Crystal & Symmetry & Functional & Result \\
\hline
Sr5GeSi2 & I4/mcm, tetragonal & DFT (r2SCAN) & wavelength (dip in reflectance) 720 nm; reflectance (dip in reflectance) 36 % \\
CuMg3Y2 & P6_3/mmc, hexagonal & DFT (r2SCAN) & states at the Fermi level per eV per atom of its element (Y 4d) 1.75; states at the Fermi level per eV per atom of its element (Cu 3d) 0.10 \\
Zn4Ag4Y3 & Immm, orthorhombic & DFT (r2SCAN) & nearest neighbours (Zn–Zn) 2.51 Å; nearest neighbours (Ag–Zn) 2.59 Å; nearest neighbours (Y–Ag) 3.13 Å; nearest neighbours (Y–Zn) 3.14 Å \\
RhHf2Ge2 & C2/m, monoclinic & DFT (r2SCAN) & mean Bader charge (Hf) 1.52 e; mean Bader charge (Rh) -1.14 e; mean Bader charge (Ge) -0.95 e \\
Ga2Ir2AcLi & P-3m1, trigonal & DFT (r2SCAN) & plasma frequency 4.91 eV; rms Fermi velocity 7.30 ×10⁵ m/s; resistivity times mean free path 15.7 ×10⁻¹⁶ Ω m²; lowest plasma frequency 4.18 eV; highest plasma frequency 5.23 eV; resistivity times mean free path along best axis 13.7 ×10⁻¹⁶ Ω m² \\
Pd4Mg2La3 & C2/m, monoclinic & DFT (r2SCAN) & interband ε2 (0.5 eV) 79; interband ε2 (0.75 eV) 53; interband ε2 (1 eV) 36; interband ε2 (1.25 eV) 29; interband ε2 (1.5 eV) 20; interband ε2 (2 eV) 12 \\
Ta3Hf3N & Fd-3m, cubic & DFT (r2SCAN) & interband ε2 (3 eV) 20; interband ε2 (5 eV) 9.0 \\
PbSrF6 & Fm-3m, cubic & DFT (r2SCAN) & mean Bader basin volume (Sr) 17.8 Å³; mean Bader basin volume (Pb) 12.9 Å³; mean Bader basin volume (F) 18.1 Å³ \\
Zn2NiY2 & C2/m, monoclinic & DFT (r2SCAN) & states at the Fermi level 0.70 per eV per atom \\
LaAs3O9 & C222_1, orthorhombic & DFT (r2SCAN) & volume 15.6 Å³/atom \\
AlHgSeBr & P3m1, trigonal & r²SCAN+rVV10 & field gradient Vzz (Al) -1.88 ×10²¹ V/m²; field gradient's asymmetry (Al) 0.00; quadrupole coupling size (Al) 6.65 MHz; highest NQR line (Al) 2.00 MHz; field gradient Vzz (Se) -11.1 ×10²¹ V/m²; field gradient's asymmetry (Se) 0.00 \\
V2O4H & Pm, monoclinic & r²SCAN+U shifted to the HSE06 gap & calculated onset above band gap 0.07 eV; onset of direct absorption at 10 per μm 2.14 eV; direct absorption at 589 nm 5.1 per μm; efficiency of an ideal solar cell 0.5 μm thick by direct absorption 24.1 % \\